Computed values

According to r2SCAN, Y2Ti2O5S2 (space group I4/mmm) (at 600 K) has a lattice thermal conductivity within one 100 nm grain (a) of 4.0 W/(m K), a lattice thermal conductivity within one 100 nm grain (b) of 4.0 W/(m K) and a lattice thermal conductivity within one 100 nm grain (c) of 1.5 W/(m K).
According to r2SCAN, tetragonal ScSnNbO<sub>6</sub> (space group P4<sub>2</sub>nm, no. 102) (300 K) has a lattice thermal conductivity within one 100 nm grain (a) of 7.8 W/(m K), a lattice thermal conductivity within one 100 nm grain (b) of 7.8 W/(m K) and a lattice thermal conductivity within one 100 nm grain (c) of 6.9 W/(m K).
According to r2SCAN, La3GaO6 (space group Cmc21) (at 300 K) has a lattice thermal conductivity within one 100 nm grain (a) of 2.0 W/(m K), a lattice thermal conductivity within one 100 nm grain (b) of 1.8 W/(m K) and a lattice thermal conductivity within one 100 nm grain (c) of 2.7 W/(m K).
According to r2SCAN, monoclinic MnCr<sub>2</sub>Se<sub>3</sub>S (space group Cm, no. 8) (300 K) has a lattice thermal conductivity within one 100 nm grain (a) of 2.0 W/(m K), a lattice thermal conductivity within one 100 nm grain (b) of 4.8 W/(m K) and a lattice thermal conductivity within one 100 nm grain (c) of 2.7 W/(m K).
At the r2SCAN level, MgSnO3 (space group R3c) (at 600 K) shows a lattice thermal conductivity within one 100 nm grain (a) of 5.0 W/(m K), a lattice thermal conductivity within one 100 nm grain (b) of 5.0 W/(m K) and a lattice thermal conductivity within one 100 nm grain (c) of 5.7 W/(m K).
At the r2SCAN level, NbO(PO4) (space group P4/n) (at 600 K) shows a lattice thermal conductivity within one 100 nm grain (a) of 4.3 W/(m K), a lattice thermal conductivity within one 100 nm grain (b) of 4.3 W/(m K) and a lattice thermal conductivity within one 100 nm grain (c) of 3.2 W/(m K).
According to r²SCAN+rVV10, defect chalcopyrite CdAl2Te4 (space group I-4) (at 600 K) has a lattice thermal conductivity within one 100 nm grain (a) of 1.1 W/(m K), a lattice thermal conductivity within one 100 nm grain (b) of 1.1 W/(m K) and a lattice thermal conductivity within one 100 nm grain (c) of 1.2 W/(m K).
At the r²SCAN+U level, Co2(OH)3Cl (space group C2/m) (at 300 K) shows a lattice thermal conductivity within one 100 nm grain (a) of 3.9 W/(m K), a lattice thermal conductivity within one 100 nm grain (b) of 2.9 W/(m K) and a lattice thermal conductivity within one 100 nm grain (c) of 3.5 W/(m K).
According to r2SCAN, hexagonal molybdenum trioxide (MoO<sub>3</sub>) (space group P6<sub>3</sub>/m, no. 176) (300 K) has a lattice thermal conductivity within one 100 nm grain (a) of 0.98 W/(m K), a lattice thermal conductivity within one 100 nm grain (b) of 0.98 W/(m K) and a lattice thermal conductivity within one 100 nm grain (c) of 6.8 W/(m K).
At the r²SCAN+rVV10 level, monoclinic CrTeSe<sub>4</sub> (space group P2/m, no. 10) (300 K) (remark: metallic, and in good metals electrons carry most of the heat; the lattice part leaves out scattering by electrons, so may be too high) shows a lattice thermal conductivity within one 100 nm grain (a) of 0.83 W/(m K), a lattice thermal conductivity within one 100 nm grain (b) of 8.4 W/(m K) and a lattice thermal conductivity within one 100 nm grain (c) of 6.0 W/(m K).
At the r²SCAN+rVV10 level, monoclinic Pd<sub>2</sub>GeO<sub>6</sub> (space group C2/m, no. 12) (300 K) shows a lattice thermal conductivity within one 100 nm grain (a) of 23 W/(m K), a lattice thermal conductivity within one 100 nm grain (b) of 49 W/(m K) and a lattice thermal conductivity within one 100 nm grain (c) of 19 W/(m K).
According to r2SCAN, ZnCr5S8 (space group I-4m2) (at 300 K) has a lattice thermal conductivity within one 100 nm grain (a) of 5.9 W/(m K), a lattice thermal conductivity within one 100 nm grain (b) of 5.9 W/(m K) and a lattice thermal conductivity within one 100 nm grain (c) of 5.1 W/(m K).
According to r²SCAN+rVV10, tetragonal ordered CdSe<sub>0.5</sub>S<sub>0.5</sub> (space group P-4m2, no. 115) (300 K) has a lattice thermal conductivity within one 100 nm grain (a) of 3.4 W/(m K), a lattice thermal conductivity within one 100 nm grain (b) of 3.4 W/(m K) and a lattice thermal conductivity within one 100 nm grain (c) of 2.9 W/(m K).
According to r²SCAN+U+rVV10, CrI3 (space group R-3) (at 600 K) has a lattice thermal conductivity within one 100 nm grain (a) of 1.3 W/(m K), a lattice thermal conductivity within one 100 nm grain (b) of 1.3 W/(m K) and a lattice thermal conductivity within one 100 nm grain (c) of 0.25 W/(m K).
According to r2SCAN, trigonal SrPdTeO<sub>6</sub> (space group P312, no. 149) (300 K) has a lattice thermal conductivity within one 100 nm grain (a) of 8.5 W/(m K), a lattice thermal conductivity within one 100 nm grain (b) of 8.5 W/(m K) and a lattice thermal conductivity within one 100 nm grain (c) of 3.1 W/(m K).
According to r²SCAN+U, Sr2NiTeO6 (space group P21/c) (at 600 K) has a lattice thermal conductivity within one 100 nm grain (a) of 1.4 W/(m K), a lattice thermal conductivity within one 100 nm grain (b) of 1.4 W/(m K) and a lattice thermal conductivity within one 100 nm grain (c) of 1.2 W/(m K).
At the r2SCAN level, orthorhombic BaGd<sub>2</sub>ZnO<sub>5</sub> (space group Pnma, no. 62) (300 K) shows a lattice thermal conductivity within one 100 nm grain (a) of 1.9 W/(m K), a lattice thermal conductivity within one 100 nm grain (b) of 2.8 W/(m K) and a lattice thermal conductivity within one 100 nm grain (c) of 1.9 W/(m K).
At the r2SCAN level, monoclinic Ag<sub>2</sub>In<sub>2</sub>GeO<sub>6</sub> (space group C2/m, no. 12) (600 K) shows a lattice thermal conductivity within one 100 nm grain (a) of 3.3 W/(m K), a lattice thermal conductivity within one 100 nm grain (b) of 2.9 W/(m K) and a lattice thermal conductivity within one 100 nm grain (c) of 3.2 W/(m K).
At the r2SCAN level, vuagnatite (CaAlSiO<sub>4</sub>(OH)) (300 K) shows a lattice thermal conductivity within one 100 nm grain (a) of 5.6 W/(m K), a lattice thermal conductivity within one 100 nm grain (b) of 4.6 W/(m K) and a lattice thermal conductivity within one 100 nm grain (c) of 6.3 W/(m K).
According to r2SCAN, tetragonal La<sub>2</sub>SeSF<sub>2</sub> (space group P4mm, no. 99) (600 K) has a lattice thermal conductivity within one 100 nm grain (a) of 1.6 W/(m K), a lattice thermal conductivity within one 100 nm grain (b) of 1.6 W/(m K) and a lattice thermal conductivity within one 100 nm grain (c) of 1.3 W/(m K).
At the r2SCAN level, scheelite lithium lutetium fluoride (300 K) shows a lattice thermal conductivity within one 100 nm grain (a) of 3.3 W/(m K), a lattice thermal conductivity within one 100 nm grain (b) of 3.3 W/(m K) and a lattice thermal conductivity within one 100 nm grain (c) of 4.0 W/(m K).
According to r2SCAN, ZrF4 (space group P21/c) (at 300 K) has a lattice thermal conductivity within one 100 nm grain (a) of 3.8 W/(m K), a lattice thermal conductivity within one 100 nm grain (b) of 3.6 W/(m K) and a lattice thermal conductivity within one 100 nm grain (c) of 3.0 W/(m K).
According to r²SCAN+U, α-manganese oxyhydroxide (300 K) has a lattice thermal conductivity within one 100 nm grain (a) of 4.1 W/(m K), a lattice thermal conductivity within one 100 nm grain (b) of 30 W/(m K) and a lattice thermal conductivity within one 100 nm grain (c) of 6.2 W/(m K).
At the r²SCAN+rVV10 level, PaCsOS₂ (space group #11) (at 300 K) shows a lattice thermal conductivity within one 100 nm grain (a) of 0.52 W/(m K), a lattice thermal conductivity within one 100 nm grain (b) of 1.9 W/(m K) and a lattice thermal conductivity within one 100 nm grain (c) of 0.29 W/(m K).
At the r2SCAN level, trigonal SrSnIrO<sub>6</sub> (space group P-31c, no. 163) (300 K) shows a lattice thermal conductivity within one 100 nm grain (a) of 4.5 W/(m K), a lattice thermal conductivity within one 100 nm grain (b) of 4.5 W/(m K) and a lattice thermal conductivity within one 100 nm grain (c) of 2.3 W/(m K).
At the r2SCAN level, trigonal BaSn(PO<sub>4</sub>)<sub>2</sub> (space group P-3, no. 147) (600 K) shows a lattice thermal conductivity within one 100 nm grain (a) of 1.4 W/(m K), a lattice thermal conductivity within one 100 nm grain (b) of 1.4 W/(m K) and a lattice thermal conductivity within one 100 nm grain (c) of 0.89 W/(m K).
According to r2SCAN, tetragonal strontium orthogermanate (Sr<sub>2</sub>GeO<sub>4</sub>) (space group I4/mmm, no. 139) (300 K) has a lattice thermal conductivity within one 100 nm grain (a) of 6.8 W/(m K), a lattice thermal conductivity within one 100 nm grain (b) of 6.8 W/(m K) and a lattice thermal conductivity within one 100 nm grain (c) of 4.7 W/(m K).
At the r2SCAN level, YAl3O6 (space group C2/c) (at 600 K) shows a lattice thermal conductivity within one 100 nm grain (a) of 3.4 W/(m K), a lattice thermal conductivity within one 100 nm grain (b) of 3.3 W/(m K) and a lattice thermal conductivity within one 100 nm grain (c) of 4.5 W/(m K).
At the r2SCAN level, O3-NaRhO2 (space group R-3m) (at 600 K) shows a lattice thermal conductivity within one 100 nm grain (a) of 17 W/(m K), a lattice thermal conductivity within one 100 nm grain (b) of 17 W/(m K) and a lattice thermal conductivity within one 100 nm grain (c) of 2.6 W/(m K).
According to r2SCAN, tetragonal LaYV<sub>2</sub>O<sub>8</sub> (space group I-4m2, no. 119) (300 K) has a lattice thermal conductivity within one 100 nm grain (a) of 3.6 W/(m K), a lattice thermal conductivity within one 100 nm grain (b) of 3.6 W/(m K) and a lattice thermal conductivity within one 100 nm grain (c) of 4.9 W/(m K).
At the r2SCAN level, monoclinic Y<sub>2</sub>CrO<sub>6</sub> (space group C2/c, no. 15) (300 K) shows a lattice thermal conductivity within one 100 nm grain (a) of 1.3 W/(m K), a lattice thermal conductivity within one 100 nm grain (b) of 1.9 W/(m K) and a lattice thermal conductivity within one 100 nm grain (c) of 1.8 W/(m K).
According to r2SCAN, triclinic Y<sub>4</sub>Zr<sub>3</sub>O<sub>12</sub> (space group P-1, no. 2) (600 K) has a lattice thermal conductivity within one 100 nm grain (a) of 2.7 W/(m K), a lattice thermal conductivity within one 100 nm grain (b) of 3.1 W/(m K) and a lattice thermal conductivity within one 100 nm grain (c) of 2.5 W/(m K).